Computed values

β-Si₃N₄(0001) with 6.0 NH₂ and 6.0 NH per nm², after adding 5.3 HCl per nm², one impact of a neutral 25 eV Ar atom, 0° incidence (along the normal), aimed 0.1 Å from the top Si atom, passing an H 4.1 Å above the top at 1.22 Å and another H 3.1 Å above the top at 0.33 Å, slab temperature 0 K | r2SCAN molecular dynamics (remark: the total energy wasn't well conserved; an atom too slow to escape was removed all the same; one trajectory, not a mean) | final KE of the retained atoms (t = 358 fs): 5.89 eV | ΔPE at the last time step (358 fs): 10.87 eV | dissipated energy E_diss from damping that mimics the surrounding solid (end of run, 358 fs): 7.02 eV
Br-passivated 2×1 Si(100) surface with each dimer atom capped by a single Br, one impact of a neutral 15 eV Ar atom, incidence 0° from the normal, target 0.1 Å from the centre of the widest open gap between the top atoms, straight path 1.90 Å from Si located 1.2 Å below the top and 0.15 Å from Si located 2.5 Å below the top, T_slab = 0 K | r2SCAN molecular dynamics (remark: the total energy wasn't well conserved; one trajectory, not a mean) | final KE of the retained atoms (t = 784 fs): 4.56 eV | ΔPE at the last time step (784 fs): 3.28 eV | dissipated energy E_diss from damping that mimics the surrounding solid (end of run, 784 fs): 6.87 eV
bare (111) face of Cu, one impact of a neutral 25 eV Xe atom, normal impact on a slab at 0 K, aimed 0.1 Å away from the topmost Cu, with a top Cu atom 0.10 Å off the incident axis and another Cu, 2.1 Å deep, 1.36 Å off it | r2SCAN molecular dynamics (remark: one trajectory, not a mean) | final KE of the retained atoms (t = 616 fs): 3.10 eV | ΔPE at the last time step (616 fs): 4.90 eV | dissipated energy E_diss from damping that mimics the surrounding solid (end of run, 616 fs): 14.93 eV